| Compound | Symmetry | System | Theory | Average lattice thermal conductivity at 300 K for a grain size of 10 nm (BTE, machine-learning potential) [W/(m·K)] |
|---|---|---|---|---|
| orthorhombic RhLaSe$_{3}$ | Pnma, #62 | temperature: 300, grain: 10 | Boltzmann equation in PET-MAD, on a structure that the potential relaxed and DFT didn't | 1.49 |